Calculated properties

gaseous Ir(CH3O)(CO)3; ωB97X-D3(BJ); dipole moment: 0.71 D
gaseous n-C3F7OCH3, name: heptafluoropropyl methyl ether; ωB97M-V without VV10//ωB97X-D3(BJ); dipole moment: 2.87 D; orientationally averaged static electronic polarizability: 9.16 Å3
gaseous LuF2, name: lutetium difluoride; ωB97M-V without VV10//ωB97X-D3(BJ); dipole moment: 2.85 D
an isolated pair of neutral Rb and Ag atoms, lowest electronic state found, positive if the Ag end is positive; scalar-relativistic r2SCAN; dipole moment with the atoms 0.3 Å apart: 2.50 D; dipole moment with the atoms 0.35 Å apart: 0.52 D; dipole moment with the atoms 0.4 Å apart: 1.05 D; dipole moment with the atoms 0.45 Å apart: -0.45 D; dipole moment with the atoms 0.5 Å apart: -2.25 D; dipole moment with the atoms 0.6 Å apart: -3.19 D
gaseous MoO(SiH3O)(SiH3)Br2; ωB97X-D3(BJ); dipole moment: 1.85 D
gaseous RuH(PhEt)I, PhEt: ethylbenzene; ωB97X-D3(BJ); dipole moment: 6.36 D
gaseous Cu(C8H15N2)2 (C8H15N2 has SMILES CC[N-]C(C)=CC(C)=NC), from the crystal with space group P-1, 4 formula units per primitive cell; rev-vdW-DF2; dipole moment: 0.14 D; mean distance between bonded copper and nitrogen atoms: 1.956 Å
isolated F⁰–Ni⁰ atom pair, lowest electronic state found, positive when Ni carries the partial positive charge; scalar-relativistic r2SCAN; dipole moment with the atoms 0.4 Å apart: -0.27 D; dipole moment with the atoms 0.45 Å apart: -0.87 D; dipole moment with the atoms 0.5 Å apart: -1.40 D; dipole moment with the atoms 0.6 Å apart: -0.58 D; dipole moment with the atoms 0.7 Å apart: -1.15 D; dipole moment with the atoms 0.8 Å apart: -1.38 D
gaseous Ti(C5H4Me)2Cl2, from the crystal with space group Pnma, 4 formula units per primitive cell, hypothetical packing copied from the Hf analogue; rev-vdW-DF2; dipole moment: 4.05 D; mean distance between bonded titanium and chlorine atoms: 2.334 Å; mean distance between bonded titanium and carbon atoms: 2.408 Å
gaseous Sn(C7H15N2O)2 (C7H15N2O has SMILES CN(C)C([O-])=NC(C)(C)C), from the crystal with space group P-1, 2 formula units per primitive cell; rev-vdW-DF2; dipole moment: 3.76 D; lowest harmonic vibrational wavenumber: 25 cm-1; mean distance between bonded tin and oxygen atoms: 2.208 Å; mean distance between bonded tin and nitrogen atoms: 2.358 Å
gaseous NH2F, name: fluoroamine; ωB97M-V without VV10//ωB97X-D3(BJ); dipole moment: 2.27 D; orientationally averaged static electronic polarizability: 2.20 Å3
gaseous AlBr3(NHMe2); PBE0-D3(BJ); dipole moment: 6.42 D; E_HOMO: -7.80 eV; calculated E_LUMO − E_HOMO: 7.05 eV; zero-point correction: 263.3 kJ mol⁻¹; absolute entropy at 298 K (standard state): 448 J/(mol K); harmonic wavenumber of the strongest infrared band: 463 cm-1
an isolated pair of neutral Ga and Ru atoms, lowest electronic state found, positive if the Ru end is positive; scalar-relativistic r2SCAN; dipole moment with the atoms 0.3 Å apart: -2.25 D; dipole moment with the atoms 0.35 Å apart: -0.40 D; dipole moment with the atoms 0.4 Å apart: 0.04 D; dipole moment with the atoms 0.45 Å apart: 0.27 D; dipole moment with the atoms 0.5 Å apart: 0.86 D; dipole moment with the atoms 0.6 Å apart: 0.70 D
gaseous MoO2Br2; PBE0-D3(BJ); electric dipole moment: 1.44 D; E_HOMO: -9.21 eV; calculated frontier orbital energy gap: 5.38 eV; vibrational zero-point energy: 22.5 kJ mol⁻¹; standard molar entropy S°_m(298 K): 359 J/(mol K)
isolated Cl⁰–Mn⁰ atom pair, lowest electronic state found, positive when Mn carries the partial positive charge; scalar-relativistic r2SCAN; dipole moment with the atoms 0.2 Å apart: -4.54 D; dipole moment with the atoms 0.25 Å apart: -4.12 D; dipole moment with the atoms 0.3 Å apart: -4.34 D; dipole moment with the atoms 0.35 Å apart: -3.24 D; dipole moment with the atoms 0.4 Å apart: -0.44 D; dipole moment with the atoms 0.45 Å apart: 4.21 D
gaseous RhH(CH3)Cl(CO); ωB97X-D3(BJ); dipole moment: 3.59 D